Simulation summary

Compound	Space group	System	Functional	Remark	Result
ordered Sn0.2Ge0.8Te0.8Se0.2	R3m	electrons	HSE06 with spin–orbit coupling	-	highest power factor over relaxation time (with a coefficient of at least 100 microvolt per K, 300 K) 11 ×10¹⁰ W/(m K² s); highest power factor over relaxation time (with a coefficient of at least 100 microvolt per K, 600 K) 62 ×10¹⁰ W/(m K² s)
Fe4 Ta1	I4/m	-	r2SCAN with spin–orbit coupling	-	orbital moments (spins along c, Ta) -0.029 μB; orbital moments (spins along a, Fe) 0.061 μB
Ga2 Ir2 Li2 Ti1 Zn1	P-4m2	-	r²SCAN	-	field gradient Vzz (Ir) 2.83 ×10²¹ V/m²
Sc3Co2Ge3	Cmcm	-	r²SCAN	-	Neel temperature 152 K
PtCu5Au4	P4/mmm	-	r²SCAN	-	field gradient Vzz (Pt) 7.72 ×10²¹ V/m²; field gradient's asymmetry (Pt) 0.00
As1 F2 Mn1	P21/m	-	r2SCAN+U+rVV10	-	mean electron mass 0.51 m_e
Fe2 Pt3 Rh1	Cmmm	-	r²SCAN	-	field gradient's asymmetry (Rh) 0.70
Fd-3m C (110) grown on R-3m Ge4As2Te7 (0001)	-	-	r2SCAN+rVV10 with HSE06 band edges	-	valence offset (film less substrate) -1.66 eV; conduction offset (film less substrate) 3.52 eV
Bi1 H1 O6 Se2	Cc	Pb_Bi defect, in the growth that favours it most	r2SCAN+rVV10 with HSE06 band edges	-	formation energy with Fermi level at valence band top (charge +1) 0.15 eV
Ba1 Ni1 O2	Cmcm	Ba_i defect, in the growth that favours it most	r2SCAN with HSE06 band edges	further charges may be stable	formation energy with Fermi level at valence band top (charge +2) 2.04 eV; formation energy with Fermi level at valence band top (charge +1) 3.59 eV
Al2 Au1 Pd4 Y1	I4/mmm	-	r²SCAN	-	field gradient's asymmetry (Pd) 0.17
ordered Mg0.25Cd0.5Zn0.25Te	I-4	Mn_Mg defect, in the growth that favours it most	r2SCAN+rVV10 with HSE06 band edges	-	formation energy with Fermi level in mid gap 0.05 eV